Calculated properties

Within rev-vdW-DF2 on r2SCAN+rVV10 geometries, the reaction Si-O + HCl → Si-Cl + H-O of one molecule with one Si-O bond in low-density amorphous SiO$_{2}$ (for one representative 1.63 Å Si–O bond, attacked Si coordinated by 4 O, leaving O by 2 Si, Si–O–Si angle 127°) (remark: barely checked against measurements; the glass is a bond-switching model; probably about 0.2 eV too low, to judge by coupled cluster on molecules) is found to have a barrier height ΔE‡ relative to the infinitely separated molecule and glass of 1.66 eV and an activation energy relative to the molecule's lowest-energy state next to the bond of 2.04 eV. a single C atom on free-standing graphene with a 5-7-7-5 (Stone-Wales) defect was studied in RPBE-D3(0) on r2SCAN+rVV10 geometries (remark: barely checked against measurements; bonds of the sheet break open; new bonds form within the sheet), where its energy relative to an adatom on the pristine sheet, at its deepest site equals -4.71 eV. An ordered monolayer of the amine C6H7N (R-NH2 → RNH2*, R = phenyl) on Ta(110) (clean surface) (4.35 molecules/nm², 2 per cell) was studied in BEEF-vdW on rev-vdW-DF2 geometries (remark: not checked against measurements; not every molecule is bonded to the surface; a ring has leant over, and binds through its carbons), where its energy of reaction per attached molecule starting from the unfunctionalised substrate and the gas (negative if downhill) equals -1.08 eV. Cl on N's site beside Cl on N's site in free-standing monolayer h-BN was studied in dielectric-dependent range-separated hybrid r2SCAN (remark: such values missed their lab check), where its (+/0) defect level above the top of the valence band equals 1.18 eV and its ε(+1/0) − E$_{vac}$ equals -6.66 eV. A Ga atom (bonded to 4 O; 3.19 Å from the defect) at interstitial H (charge -1; as H on metal; nearest metals In at 1.8 Å, In at 2.0 Å, In at 2.1 Å, Ga at 3.2 Å and In at 3.5 Å) in amorphous In-Ga oxide (In:Ga = 2:1) was studied in r²SCAN (remark: not checked against measurements; a learned potential made the glass; usually not the lowest form at this charge; without the cell's charged background, about 0.2 eV higher per unit of positive charge; with the core hole its sign may differ), where its initial-state ΔBE(Ga 1s) vs. the Ga mean in the defect-free film equals -0.31 eV and its initial-state ΔBE(Ga 1s) vs. the same atom without the defect equals 0.04 eV. a freestanding (100)-oriented antipolar Pbca Hf$_{0.5}$Zr$_{0.5}$O$_{2}$ thin film with a thickness of 6 cation layers (indices based on a 10.0 × 5.2 × 5.1 Å unit cell, alternating Hf/Zr layers, 1 substitution(s) of 2 Cl for one O per 27 Å² on each side) was studied in r2SCAN+rVV10 (remark: not checked against measurements), where its vertical distance from cation layer 1 to cation layer 2, counted from the surface and averaged over the upper and lower faces equals 2.329 angstrom, its vertical distance from cation layer 2 to cation layer 3, counted from the surface and averaged over the upper and lower faces equals 2.700 angstrom and its vertical distance from cation layer 3 to cation layer 4, counted from the surface and averaged over the upper and lower faces equals 2.314 angstrom. The reaction Hf* + 4 F* + 4 NH3(g) → Hf vacancy + Hf(NH2)4(g) + 4 HF(g) at a top Hf atom (originally bonded to 6 F) on (100) HfF$_{4}$ (surface unit cell of 1.52 nm²) was studied in HSE06-D3(BJ)//r2SCAN+rVV10 (remark: r2SCAN+rVV10 missed its lab check on which materials etch), where its ΔE$_{overall}$ per atom removed equals 7.96 eV. Cleavage on the (100) plane of NiGa (Pm-3m) (cut between atomic planes 1.44 Å apart, with Ga outermost on one side and Ni on the other) was studied in r²SCAN (remark: r2SCAN probably overstates the clean faces' magnetism), where its rigid decohesion energy at an opening of 0.15 Å equals 0.087 J/m^2, its rigid decohesion energy at an opening of 0.3 Å equals 0.321 J/m^2, its rigid decohesion energy at an opening of 0.45 Å equals 0.632 J/m^2, its rigid decohesion energy at an opening of 0.6 Å equals 0.977 J/m^2, its rigid decohesion energy at an opening of 0.65 Å equals 1.097 J/m^2 and its rigid decohesion energy at an opening of 0.8 Å equals 1.462 J/m^2. the reaction HCl* → Cl* + H* on Al/Ir-terminated IrAl(110) precovered with 7.8 Cl per nm² (1.02 nm² surface supercell) was studied in r2SCAN+rVV10//rev-vdW-DF2 (remark: not checked against measurements; the layer rearranges into a higher form than its reference, and a lower one may exist), where its reaction energy with each species adsorbed separately equals -0.25 eV. Within r2SCAN molecular dynamics, the recoil ejection of GeCl from the surface of (100) germanium substrate, originally bare with buckled dimers in a p(2×2) pattern, that has taken up 3.1 × 10¹⁴ HCl/cm² (T = 0 K, supercell area 1.28 nm², one trajectory following a 6.964 eV outward normal recoil of the whole GeCl species, with its Ge atom 2.03 Å deeper than the topmost atom and 3 Ge–Ge bonds to the surface) is found to have an increase in potential energy at t = 161.39 fs of 5.20 eV, an increase in potential energy at t = 200.99 fs of 5.42 eV and an increase in potential energy at t = 247.19 fs of 5.49 eV. The reaction Si-H + H2S → Si-SH + H2 of one molecule with one Si-H bond in a-Si:H with 10 at.% H (H$_{12}$Si$_{108}$ model) (for the bond that gave the lowest TS in the search) was studied in rev-vdW-DF2 on r2SCAN+rVV10 geometries (remark: barely checked against measurements; a learned potential made the glass; probably about 0.2 eV too low, to judge by coupled cluster on molecules; a higher saddle may lie on the way; the gap nearly closes, so one determinant may be unreliable; includes the molecule's move from another atom, where it may react more easily), where its activation energy relative to the molecule's lowest-energy state next to the bond equals 0.73 eV. the gas-phase ligand exchange SiH2I2 + Al(N(CH3)2)3 → SiHI2N(CH3)2 + AlH(N(CH3)2)2 was studied in PBE0-D3(BJ)//ωB97X-D3(BJ) (remark: not checked against measurements), where its enthalpy change from reactants to products at 298 K equals 1.7 kJ/mol. Within r2SCAN+rVV10, layered hexagonal (held flat) ZnO with Li on 8.33% of the cation sites and Al on 8.33% of the cation sites (stress-free, one quasi-random Zn40Li4Al4O48 cell) is found to have an effective coordination number of O of 4.3 and a mean O bond length of 1.995 angstrom. Substitutional Mg on the Zr site at a prismatic ⟨a⟩ edge dislocation in Zr (P6$_{3}$/mmc) (b = 1/3⟨11-20⟩, line direction [0001], slip plane (1-100), one defect per 10.2 Å of dislocation line) was studied in GGA-PBEsol, where its nearest-neighbor distance of Mg at the dislocation core equals 2.89 angstrom, its net charge of Mg at the dislocation core from Löwdin population analysis equals 1.14 e, its distance from the dislocation core center to the most stable site equals 1.7 angstrom and its excess Voronoi volume of the lowest-energy site, evaluated in the undecorated dislocation core equals -4.2 %. gaseous BMe3(NH3) (name: amminetrimethylboron) was studied in G0W0@ωB97X-D3(BJ)//ωB97X-D3(BJ), where its binding energy of occupied level 1, counted from the highest, with levels of like energy grouped equals 9.9 eV, its binding energy of occupied level 2, counted from the highest, with levels of like energy grouped equals 11.5 eV, its binding energy of occupied level 3, counted from the highest, with levels of like energy grouped equals 12.4 eV, its binding energy of occupied level 4, counted from the highest, with levels of like energy grouped equals 12.7 eV, its binding energy of occupied level 5, counted from the highest, with levels of like energy grouped equals 13.6 eV and its binding energy of occupied level 6, counted from the highest, with levels of like energy grouped equals 14.0 eV. Within r2SCAN on HSE06 geometries, niobium substituting for aluminum (Nb$_{Al}$) in alpha-Al$_{2}$O$_{3}$ (R-3c) (charge 0, spin 1, about C3 symmetry, nucleus: O with 3 Al at 1.82 to 1.97 Å and 1 Nb at 2.04 Å, 2.04 Å from the atom with the most spin, mean of 3 alike) (remark: in a test radical the isotropic part was over 25% off the all-electron value) is found to have a ¹⁷O Fermi contact term of -2.40 MHz and an anisotropic part b of the ¹⁷O hyperfine interaction (A∥ = a$_{iso}$ + 2b) of 1.99 MHz.